{"compound": "dangling bond of O3≡Si• type near the SiO2/Si0.5Ge0.5(001) interface (Si0.5Ge0.5 strained to Si)", "system": "3.6 Å into the amorphous SiO2 from interface 2, total charge 0, reaction: Si-H + NH3 → Si-NH2 + H2", "method": "RPBE", "remark": "one path at one site in one model; the reactants have a lower arrangement; not checked against measurements", "energy of the initial state with respect to a lone neutral passivated site and a free NH3 molecule [eV]": 0.68}
{"compound": "4H-SiC", "space_group": "P63mc", "system": "Sc on Si's site next to vanadium (V, which isn't a vacancy) on Si's site, on the quasi-cubic site of Si and the quasi-cubic site of Si, net spin 1 μB at charge +1 and 0 μB at charge 0, in a metastable form at charge 0", "method": "hybrid DFT (HSE06)", "remark": "such values missed their lab check", "spectral width of the emission at T = 0 K (e⁻ capture, initial q = +1) [eV]": 0.41}
{"compound": "HfZrO4", "space_group": "Pc", "system": "W on Hf's site next to a vacancy of Hf, polar orthorhombic phase, Hf and Zr in alternate (001) planes, charge -1, spin 1/2, about C1 symmetry, nucleus: W with 7 O at 1.74 to 2.30 Å, part of the defect, 3.67 Å from the atom with the most spin", "method": "PBEsol on HSE06 geometries", "remark": "transition-metal guests' couplings missed their lab check; this charge is never the stable one; the PAW potential made test molecules' isotropic parts too large; the isotropic part lacks core polarization", "tungsten-183 isotropic HFCC [MHz]": -0.34}
{"compound": "monoanion [Ag(C2H3O2)2]⁻ in water solution", "system": "linear, singlet, ligand bound by 2 carboxyl O; ligand, in any protonation state: acetate", "method": "ωB97M-V/SMD//B3LYP-D4 with no outer waters", "energy of the highest occupied molecular orbital [eV]": -9.221, "LUMO energy (may be a diffuse state) [eV]": 0.811, "continuum-model energy of solvation [kJ/mol]": -235.8, "dipole moment μ about the centre of mass [D]": 0.84}
{"compound": "amorphous In-Ga oxide (In:Ga = 1:5)", "system": "Ga atom (bonded to 4 O; 3.25 Å from the defect) at interstitial H (charge -1; as H on metal; nearest metals Ga at 1.5 Å, Ga at 3.0 Å, Ga at 3.0 Å, Ga at 3.2 Å and Ga at 3.3 Å)", "method": "DFT (r2SCAN)", "remark": "such values missed their lab check; a learned potential made the glass; usually not the lowest form at this charge", "nuclear quadrupole coupling constant C_Q of ⁷¹Ga [MHz]": 13.0, "quadrupole asymmetry parameter η": 0.83}
{"compound": "distorted cubic TaN(100) without adsorbates", "system": "Zr atom (bonded to 4 N, and to N of the surface) of intact adsorbed Zr(NEtMe)4, areal coverage of 0.65 per square nanometer", "method": "RPBE ΔSCF on r²SCAN+rVV10 geometries", "remark": "its lab check passed, but had no case like this; the thin slab distorts; the surface is metastable, as it has a lower form; the slab is probably too thin, so it may be 0.4 eV off; its calibration, in a metal, may not carry over; less sure for a transition metal in a compound", "binding energy of the Zr 3d5/2 photoemission line (zero at the Fermi level, calibrated using one measured line) [eV]": 180.39}
{"compound": "α-cristobalite SiO2(101) slab with single (Q3) silanols at a coverage of 4.9 nm⁻²", "system": "N atom (in C6H17HfN2S; bonded to 2 C and Hf; one of 2 alike) of the adsorbed product of the step O-Hf(NEtMe)3* + H2S → O-Hf(NEtMe)2(SH)* + HNEtMe (earlier: Hf(NEtMe)4 binds at O-H and loses NEtMe as HNEtMe), areal coverage of 0.61 per square nanometer", "method": "PBEsol ΔSCF on r²SCAN+rVV10 geometries", "remark": "not checked against measurements; the product may have lower forms", "N 1s binding energy shift vs. N bound to 2 C and Hf in gaseous TEMAH [eV]": 0.02}
{"compound": "wurtzite Al0.67Sc0.33N(0001) capacitor with short-circuited Pt(111) electrodes", "system": "8 cation planes thick, ordered alloy with zigzag chains of the rarer cation, fcc Pt strained to fit the film, abrupt single-domain model, with Sc in place of all the outermost cations at its top interface, polarized toward the top interface", "method": "r²SCAN+rVV10", "remark": "not checked against measurements", "mid-film out-of-plane polarization as a fraction of the bulk value [%]": 105}
{"compound": "Au monomer on bare ZrN(100)", "method": "r²SCAN+rVV10", "remark": "this method missed its lab check on barriers; the program warned about an electronic state", "minimum activation energy for surface diffusion by hopping [eV]": 0.076}
{"compound": "Ru Σ7 (0001) twist GB (hcp) with Ge", "system": "replacing Ru at the most compressed boundary site, coverage of one solute atom per 1.33 nm²", "method": "DFT (r2SCAN)", "remark": "this method missed its lab check", "E_seg relative to a substitutional site in bulk Ru (negative if bound) [eV]": -0.17}
{"compound": "GaSb", "space_group": "F-43m", "system": "under a constant hydrostatic tension of 2 GPa, in tension along [100], other stresses relaxed, stress and strain counted from the hydrostatic state", "method": "DFT (r2SCAN)", "volume strain εV in tension at ε = 30% [%]": 19.3, "volume strain εV in tension at ε = 32.5% [%]": 20.3, "volume strain εV in tension at ε = 35% [%]": 19.8}
{"compound": "Si–N bond cleavage in Si(CH3)(OH)2-NHSiH3 (SiCN cluster model) by OH⁻ and N(CH3)4⁺ in aqueous solution", "system": "3 additional explicit water molecules, 1 M preassociated etchant, associative pathway", "method": "r²SCAN-D4/SMD//B3LYP-D4", "remark": "this method missed its lab check", "relative Gibbs energy of the pre-reactive complex (25 °C, separated reactants as zero) [kJ/mol]": -11.2, "ΔG‡(TS1) vs. separated reactants (Si–O formation + H transfer, 25 °C) [kJ/mol]": 46.3, "Gibbs free energy change for forming the intermediate adduct from the separated reactants at 25 °C [kJ/mol]": 24.6, "Gibbs free energy of TS2 (Si–N bond cleavage with H transfer) relative to the separated reactants at 25 °C [kJ/mol]": 52.7, "free energy of the product complex with respect to the isolated reactants at 25 °C [kJ/mol]": -48.0}
{"compound": "amorphous In-Ga-Zn-O (In:Ga:Zn = 4:1:1)", "system": "O atom (bonded to 2 In and 2 Ga; 3.21 Å from the defect) at an O vacancy holding one H (charge +1; as H on metal; the missing O was bonded to 4 In; nearest metals In at 2.1 Å, In at 2.3 Å, In at 2.5 Å, In at 2.6 Å and Ga at 3.3 Å)", "method": "DFT (r2SCAN)", "remark": "such values missed their lab check; a learned potential made the glass", "oxygen-17 quadrupolar coupling C_Q [MHz]": 4.59, "quadrupole asymmetry parameter η": 0.53}
{"compound": "Si0.5Ge0.5(100)-(2×1):Cl with one Cl per dimer atom", "system": "C atom (bonded to H, N and C; one of 2 alike) of intact adsorbed pyridine, areal coverage of 0.82 per square nanometer", "method": "r²SCAN ΔSCF on r²SCAN+rVV10 geometries", "remark": "not checked against measurements; one random arrangement of the alloy; a bond of the surface opens", "initial-state part of the C 1s shift (relative to C bonded to H, N and C in gaseous pyridine) [eV]": 2.71}
{"compound": "gaseous AgCl(PH3)", "system": "name: chloro(phosphine)silver", "method": "binary-encounter-Bethe (BEB) theory on G0W0 levels//ωB97X-D3(BJ)", "remark": "not checked against measurements", "maximum total EI cross section [Å²]": 14.4, "electron kinetic energy at the ionisation cross-section peak (E_peak) [eV]": 70}
{"compound": "AlAs", "space_group": "F-43m", "system": "in tension along [211], other stresses relaxed", "method": "HSE06 on r²SCAN geometries", "remark": "the same calculation in r2SCAN missed its lab check", "estimated ideal tensile strength σ_ideal at the r2SCAN peak-stress strain [GPa]": 15.7}
{"compound": "TiN(111), with a full layer of NH in the places of the next N", "system": "surface N atom (bonded to H and 3 Ti, and to Al of the adsorbate; 0.2 Å above the adsorbate-free surface's top heavy atom) beside the adsorbed product of the step N-H* + AlMe2(OiPr) → N-AlMe(OiPr)* + CH4, coverage 1.08 per nm²", "method": "r²SCAN on r²SCAN+rVV10 geometries", "remark": "an idealized termination; the product may have lower forms", "ground-state QTAIM charge of N [e]": -1.70, "Bader charge of N with the core hole (hole charge included) [e]": -1.47}
{"compound": "O vacancy with added H near the Al2O3/Ge(001) interface", "system": "d = 0.4 Å from interface 1 (upper Ge(001)/a-Al2O3 interface) into amorphous Al2O3", "method": "hybrid DFT (HSE06)", "remark": "one site in one model; its rebonding leaves an atom further out short of a bond", "net spin magnetic moment in charge state 0 [μB]": 1, "d_min of the H atom (bond to Ge, q = 0) [Å]": 1.527, "IAO partial charge on H (charge state 0) [e]": -0.01, "largest local magnetic moment by Hirshfeld analysis, on Ge, charge state 0 [μB]": 0.39}
{"compound": "near-interface O vacancy in HfO2/GaN(0001)", "system": "0.8 Å inside the a-HfO2 layer, measured from interface 1 with the Ga-face (0001) of GaN, site bonded to 1 Ga atoms and 2 Hf atoms", "method": "hybrid DFT (HSE06)", "remark": "one site in one model; includes a wider rearrangement of the stack; not converged with the cell's size; a lower structure may be missing; this method missed its lab check", "trap energy ET − EV for the +2/0 transition, with respect to the GaN valence band [eV]": 2.02, "CTL (+2/0) depth below the GaN CBM [eV]": 1.19, "(+2/0) charge transition level above the a-HfO2 VBM [eV]": 3.02, "trap level (+2/0) below EC of a-HfO2 [eV]": 2.53}
{"compound": "Ti grain-boundary diffusion in the Σ = 11 (113)[1-10] symmetric tilt GB of FCC Cu", "method": "DFT-PBEsol", "remark": "the same calculation in r2SCAN missed its lab check", "relative stability of substitutional Ti (energy above the lowest-energy Ti state there) [eV]": 0.00, "energy difference between the substitutional Ti–vacancy pair on Cu sites and the most stable state of Ti there [eV]": 0.75}
{"compound": "sapphire (Al2O3)", "system": "Ag_Al center, spin-1/2 center with charge -1 and roughly C1 symmetry", "method": "r²SCAN on HSE06 geometries", "spin population summed over all Ag atoms [electrons]": 0.49, "spin population summed over all Al atoms [electrons]": 0.00, "spin population summed over all O atoms [electrons]": 0.51}
{"compound": "amorphous Ga-Zn-O with Ga:Zn = 1:2", "system": "Ga atom (bonded to 5 O; to 6 O without the defect; 2.59 Å from the defect) at interstitial H (charge -1; as a hydroxyl; nearest metals Ga at 2.4 Å, Ga at 2.6 Å, Zn at 2.6 Å, Zn at 2.8 Å and Zn at 3.0 Å)", "method": "DFT (r2SCAN)", "remark": "such values missed their lab check; a learned potential made the glass; metals trap two of the electrons, and in HSE06 such forms are almost never as stable as charge +1", "nuclear quadrupole coupling constant C_Q of ⁷¹Ga [MHz]": 12.3, "quadrupole asymmetry parameter η": 0.08}
{"compound": "polar orthorhombic (Pca21) Hf0.5Zr0.5O2 with Ca on 3.12% of the cation sites and W on 3.12% of the cation sites", "system": "stress-free, one quasi-random Hf15Zr15CaWO64 cell, single domain, axis 1 the long one and 3 along the polarization as counted from fluorite", "method": "r²SCAN+rVV10", "remark": "not checked against measurements", "stiffness matrix element C11 [GPa]": 359, "stiffness matrix element C22 [GPa]": 388, "stiffness matrix element C33 [GPa]": 374, "stiffness matrix element C23 [GPa]": 125, "stiffness matrix element C13 [GPa]": 104, "stiffness matrix element C12 [GPa]": 139}
{"compound": "one Al atom on free-standing monolayer 1H-WSe2 with a vacancy of one W and three of its Se neighbours (cut from the upper face)", "system": "where it lands from above", "method": "r²SCAN+rVV10", "nearest-neighbour Al–Se distance [Å]": 2.77}
{"compound": "the aqueous equilibrium [Ce(H2O)8]³⁺ + C3H6NO2⁻ ⇌ [Ce(C3H6NO2)(H2O)7]²⁺ + H2O", "system": "ligand, in any protonation state: L-alaninate", "method": "PBE0-D3(BJ)/SMD//B3LYP-D4 with 12 explicit outer waters", "remark": "the same calculation in ωB97M-V/SMD missed its lab check; the method's mean absolute error on like measurements is 3.3 log units", "log stability constant (log₁₀ K) at 25 °C": 1.8}
{"compound": "AlN", "system": "nearest-neighbor B_Al–V_N pair, charge 0, spin 1/2, about Cs symmetry, nucleus: B with 3 N at 1.60 to 1.62 Å, part of the defect and with the most spin", "method": "hybrid DFT (HSE06)", "boron-11 quadrupole coupling constant (QCC) [MHz]": -0.14, "spin density integrated over the atom's Voronoi cell [electrons]": 0.521, "l = 0 projected spin population in the atom's PAW sphere [electrons]": 0.048, "Np↑ − Np↓ in the atom's PAW sphere [electrons]": 0.226}
{"compound": "α-Co", "system": "Co-vacancy-assisted migration of Co-site Re, path: the lowest for long-range travel", "method": "RPBE", "activation energy for migration [eV]": 0.83}
{"compound": "SiO2 on (110)-oriented Si", "system": "Si atom (bonded to 3 O at 1.58 to 1.62 Å and 1 Cl at 2.01 Å; bonded to the added Cl; 4.2 Å into the amorphous SiO2 from the interface) at a Si dangling bond (backed by three O) with added Cl (charge 0; 4.6 Å into the amorphous SiO2 from the interface) in a stack", "method": "r²SCAN ΔSCF on HSE06 geometries", "remark": "atoms' shifts narrowly missed their lab check; one small model of the interface; the frozen core made Si's shifts 12% too large in test molecules", "EB(Si 2p, with defect) − EB(Si 2p, same atom without defect) [eV]": 0.55}
{"compound": "InN(0001) 2×2 (N adatoms, H-covered)", "system": "reaction SiH4(g) + H* → SiH3* + H2(g) (exchange with a surface group; the molecule's Si atom gives one of its own H atoms to the leaving group, and takes the surface's) at a surface N adatom, 1.30 nm² simulation cell", "method": "HSE06-D3(BJ)//r²SCAN+rVV10", "remark": "not checked against measurements", "pre-reaction adsorption energy, negative when bound [eV]": -0.42, "overall reaction energy, from separated reactants to separated products [eV]": -0.49, "E(adsorbed products) − E(separated reactants), before desorption [eV]": -0.58, "desorption energy E_des (gaseous product) [eV]": 0.10}
{"compound": "COOH* → CO* + OH* on the Al/Cu-terminated θ-CuAl2(101) surface", "method": "rev-vdW-DF2", "remark": "this method missed its lab check; the saddle is mainly another motion than the bond's breaking", "forward activation barrier from the adsorbed reactant [eV]": 0.69}
{"compound": "reaction Ru(dmbd)(CO)2* → Ru(dmbd)(CO)* + CO* on Al/Ru-terminated RuAl(110)", "system": "dmbd: 2,3-dimethylbutadiene", "method": "RPBE//rev-vdW-DF2", "forward activation barrier from the adsorbed reactant [eV]": 0.18}
{"compound": "single Pt atom adsorbed on Rh(110)", "method": "DFT-PBEsol", "adatom–Rh bond length (shortest) at the most stable site [Å]": 2.57, "height above the topmost atom of the clean surface at the most stable adsorption site [Å]": 1.28, "Bader charge q in the most favorable site [e]": -0.31, "magnitude of the adatom's Hirshfeld magnetic moment (spin only) at the lowest-energy site [μB]": 0.00}